Calculated properties

BuOH adsorbed on amorphous Si2N2O with 1.7 NH2, 3.4 OH and 3.4 NH per nm², coverage 0.85 per nm², intact by ωB97M-V//r2SCAN+rVV10 (remark: not checked against measurements; one small patch, and a learned potential made the glass; the surface is metastable, as it has a lower form) -> E_ad (negative values indicate attraction to the surface) -1.07 eV
In-Ga-Zn oxide (amorphous, 2:1:2 metal atomic ratio), O atom (bonded to 2 In, 1 Ga and 1 Zn; 2.53 Å from the defect) at an O vacancy (charge 0; the missing O was bonded to 2 In, 1 Ga and 1 Zn; nearest metals Zn at 1.5 Å, In at 1.9 Å, Ga at 2.5 Å, In at 2.6 Å and Zn at 3.1 Å) by r2SCAN (remark: not checked against measurements; a learned potential made the glass; with the core hole its sign may differ) -> initial-state O 1s core-level binding energy shift relative to the O average in the defect-free film -0.03 eV, initial-state O 1s core-level binding energy shift relative to the same atom in the defect-free structure 0.29 eV
Zr at the coincidence interface of Mo(110) with O-terminated α-quartz SiO2(0001), one solute atom per 1.19 nm², matched at 17:6 surface cells, rotated by 4.7°, SiO2 strained by -0.9% and -4.3% by RPBE (remark: the same calculation in r2SCAN missed its lab check; an idealized interface, with no sites tried inside the SiO2; the partner has distorted; the conductor would break within itself first; the fracture surfaces are metastable; the bare oxygen-rich face may have a lower form) -> free-surface minus interface segregation energy per solute atom (Rice-Wang, negative = embrittling), with the solute on the Mo fracture surface 0.71 eV
MoOF/Mo(111) adsorption system by rev-vdW-DF2 -> adsorption zero-point energy difference, adsorbed minus free state 0.04 eV, total net Bader charge summed over the adsorbate atoms -1.13 e, Δφ on adsorption at 1.2 nm² per adsorbate 0.15 eV, highest unscaled harmonic adsorbate frequency ω_max 538 cm⁻¹
the aqueous cleavage of the Si-O bond of Si(CH2NH2)(OH)2-OSiH3 (a cluster model of a low-k film or a silane's monolayer) by HF with H3O⁺, 3 further explicit waters, etchant at 1 mol/L, its parts already together, associative path by LC-ωPBE-D3(BJ)/SMD//B3LYP-D4 (remark: this method missed its lab check) -> complexation free energy at 25 °C (reactant complex minus separated reactants) -63.6 kJ mol⁻¹, Gibbs energy of activation Δ‡G for TS1 measured from the isolated reactants (formation of the Si-F bond, 25 °C) -41.4 kJ mol⁻¹, free energy of intermediate 1 (adduct) at 25 °C with respect to the separated reactants -56.5 kJ mol⁻¹, free energy of intermediate 2 (an adduct) with respect to the isolated reactants at 25 °C -53.1 kJ mol⁻¹, G_rel of the 3rd TS (Si-O bond-breaking step, T = 25 °C, zero at isolated reactants) -50.2 kJ mol⁻¹, ΔG(separated reactants → product complex) at 25 °C -72.9 kJ mol⁻¹
the aqueous cleavage of the Al-O bond of AlF2(H2O)-OAl(OH)2(H2O) (a cluster model of Al2O3) by acid hydrolysis with H3O⁺, 3 further explicit waters, etchant at 1 mol/L, hydrolysis by ωB97M-V/SMD//B3LYP-D4 (remark: this method missed its lab check; includes the metal's uptake of water; the metal may hold too few waters; forms with a further bridge, which can be much lower, were left out) -> E_elec(RC) rel. to isolated reactants -121.8 kJ mol⁻¹, E_el(TS) − ΣE_el(isolated reactants) for Al–O cleavage -73.6 kJ mol⁻¹, electronic energy of the product complex relative to the isolated reactants -90.8 kJ mol⁻¹
Nb substituting for Ta at a (112̄0)-oriented 180° domain wall in R3c LiTaO₃, Y wall, defect charged 0, at (0.5, 0.5, 0.5) of the rhombohedral cell of the unpolarized parent, 81 Å² of wall for each defect by PBEsol on r2SCAN+rVV10 geometries (remark: not checked against measurements) -> barrier to the wall stepping through the defect in the more favorable direction 0.124 eV, barrier to the wall stepping through the defect in the less favorable direction 0.124 eV, overall DW propagation barrier across the defect site (easier direction) 0.149 eV, overall barrier to wall passage through the defect, higher-barrier direction 0.150 eV, barrier to domain-wall motion in the defect-free reference, same wall area 0.105 eV
O⁻ formation from gaseous ReO₂F by electron-induced ion-pair dissociation, leaving ReOF⁺ by ωB97M-V//ωB97X-D3(BJ) (remark: not checked against measurements) -> thermochemical threshold at 0 K 14.52 eV
polar o-Hf₀.₅Zr₀.₅O₂ with 6.25% of the cations replaced by Sm and 1.56% of the O sites left vacant as compensation, cell and ions relaxed to zero stress, single Hf₁₅Zr₁₅Sm₂O₆₃ SQS cell, single-domain state, 1 along the long axis, 3 along P measured from the fluorite phase by HSE06 (remark: not checked against measurements) -> C11 341 GPa, C22 387 GPa, C33 385 GPa, C23 126 GPa, C13 102 GPa, C12 133 GPa
reduced-density amorphous InGaZnO₄ (ρ = 5.53 g cm⁻³), O atom (bonded to 2 In and 2 Zn; 3.40 Å from the defect) at an O vacancy holding two H (charge +2; as one H on metal and a hydroxyl; the missing O was bonded to 3 In and 1 Ga; nearest metals Ga at 1.9 Å, In at 2.3 Å, In at 2.4 Å, In at 2.6 Å and In at 3.5 Å) by HSE06 on r2SCAN geometries (remark: such values missed their lab check; a learned potential made the glass; includes a lasting rearrangement of the glass) -> ¹⁷O quadrupolar coupling constant C_Q 3.37 MHz
Ti in place of one Mo atom 0.6 Å below the Si-terminated Mo3Si(110) surface by BEEF-vdW on rescaled rev-vdW-DF2 geometries (remark: the same calculation in rev-vdW-DF2 missed its lab check on pure metals) -> substitution energy of Ti for Mo relative to bulk Ti and bulk Mo -1.03 eV, segregation energy E_seg with respect to the same type of site at a depth of 4.1 Å (negative if this site is favoured) -0.25 eV
one Li atom on free-standing monolayer 1H-MoSe2 with a vacancy of one Mo and all its six Se neighbours, where it lands by r2SCAN+rVV10 (remark: this method missed its lab check) -> absolute out-of-plane displacement from the sheet mid-plane 1.23 Å
the aqueous cleavage of the Si-O bond of Si(OH)3-OB(OH)2 (a cluster model of borosilicate glass) by F⁻, 3 further explicit waters, etchant at 1 mol/L, associative path by ωB97M-V/C-PCM//B3LYP-D4 (remark: this method missed its lab check; the change with temperature is unreliable) -> per-bond log10 TST rate (rate in s⁻¹) for 1 M etchant at T = 80 °C 5.2
cleavage of the Si–O bond by aqueous HF₂⁻ in the Si(OH)F₂-OSiH₃ cluster model of SiO₂, 4 additional explicit H₂O, etchant at 1 mol L⁻¹, associative reaction path by ωB97M-V/SMD//B3LYP-D4 (remark: this method missed its lab check) -> Gibbs free energy barrier at 25 °C (largest rise from the reactants or any preceding minimum, including off-path minima) 32.8 kJ mol⁻¹, per-bond log10 TST rate (rate in s⁻¹) for 1 M etchant at T = 25 °C 7.1
gaseous cod, 10 Pa in 100 Pa of N2, cod: 1,5-cyclooctadiene by unimolecular rate theory on ωB97M-V//PBE0-D3(BJ) (remark: this method missed its lab check on main-group rates; faster routes may be missing) -> log10(k_tot/s⁻¹) for one-step unimolecular decomposition at 100 °C -27.3, log10(k_tot/s⁻¹) for one-step unimolecular decomposition at 200 °C -18.8, log10(k_tot/s⁻¹) for one-step unimolecular decomposition at 300 °C -13.2, log10(k_tot/s⁻¹) for one-step unimolecular decomposition at 400 °C -9.2, temperature giving a total first-order rate constant of 0.01 s⁻¹ for one-step unimolecular decomposition 675 °C
complex formed between Ru(C₆H₆) and Si(OH)₄ prior to their gas-phase reaction to RuH(OSi(OH)₃)(C₆H₆), triplet; second reactant: a molecular model of a silanol, in a model with no Si-H; surface modeled: silica by PW6B95-D3(BJ)//ωB97X-D3(BJ) (ωB97X-V for some structures) (remark: not checked against measurements) -> enthalpy relative to the separated reactants at 298 K -68.3 kJ mol⁻¹
wolfram (No. 229), free-standing [100] NW (diameter 0.44 nm), 3 atoms per unit cell, T = 300 K, transport along the wire axis by r2SCAN (remark: not checked against measurements; magnetic here, unlike the bulk, perhaps spuriously; very sensitive to the Fermi level) -> Sharvin conductance at a Fermi-level offset of -0.2 eV 2.08 G₀, Sharvin conductance at a Fermi-level offset of -0.1 eV 1.20 G₀, Sharvin conductance at a Fermi-level offset of +0.1 eV 2.00 G₀, Sharvin conductance at a Fermi-level offset of +0.2 eV 2.88 G₀
P21/c ZrO₂ with 6.25% of the cations replaced by Gd, charge-balanced by O vacancies at 1.56% site concentration, epitaxially strained to the (001) plane of the polar phase at -2% biaxial strain, in its own lowest-energy orientation, single Zr₃₀Gd₂O₆₃ SQS by r2SCAN+rVV10 (remark: not checked against measurements) -> relative energy with respect to the ferroelectric Pca2_1 film -5.4 meV per formula unit
short-circuited metal-ferroelectric-metal capacitor with (001)-oriented Pca21 Hf₀.₅Zr₀.₅O₂ and TaN(110) electrodes, film thickness 8 cation planes, ordered cation arrangement, misfit strain taken up by rock-salt TaN, sharp interfaces, no domain walls, P measured from cubic fluorite by r2SCAN+rVV10 (remark: this method missed its lab check; includes any change in the interface's bonding) -> ferroelectric modulation of the electron barrier height (polarisation away from minus towards the electrode) 0.67 eV, electron barrier for polarization away from the electrode minus that for polarization toward it, with the difference scaled to a thick film 0.81 eV, effective screening length λ 0.066 Å
zinc blende Si₀.₅Ge₀.₅ (No. 216), substitutional Cu on the Si site, an ordered alloy, charge -2, spin 1/2, about Cs symmetry, nucleus: Si with 4 Ge at 2.39 to 2.41 Å, 5.96 Å from the atom with the most spin by r2SCAN on HSE06 geometries (remark: the isotropic part lacks core polarization) -> ²⁹Si isotropic hyperfine coupling constant -11.6 MHz, axial component b of the ²⁹Si hyperfine tensor (A∥ = a + 2b) -2.09 MHz
titanium monosilicide (No. 62), V_Ti–N complex, N coordinated by 2 Si and 3 Ti, vacancy formation energy included, N from NH₃ releasing H₂, removed Ti referenced to elemental Ti by PBEsol on rescaled r2SCAN geometries (remark: not checked against measurements) -> dissolution energy neglecting zero-point vibrations 4.25 eV, heat of solution with the ZPE correction calculated in r2SCAN 3.82 eV
gold (No. 225), Ag replacing Au at the coherent twin interface with (111) twin plane, relative to the bulk site by RPBE on rescaled r2SCAN geometries (VASP) (remark: not checked against measurements) -> site energy at 0.0 Å from the fault center (hexagonal stacking) -0.001 eV, E_seg (cubic stacking, 2.4 Å from the fault midplane) -0.001 eV
step in which adsorbed Al(CH₃)₂Cl₂ and adsorbed RuCl₃ react to give adsorbed Ru(CH₃)Cl₃ and adsorbed Al(CH₃)Cl₂ on Al-terminated RuAl(100) by harmonic transition-state theory on RPBE//rev-vdW-DF2 (remark: the barrier may be far too high, as the path may not begin at the reactant's lowest pose; only an estimate, as no saddle converged) -> log10 of the reverse rate constant in s⁻¹ at 300 °C, per site at unit coverages -1.5
elemental rhodium (No. 225), free-standing (111) nanofilm (thickness 0.66 nm), number of atomic layers N = 3 by PBEsol on rescaled r2SCAN geometries (remark: this method missed its lab check on elements' work functions) -> workfunction ϕ 5.19 eV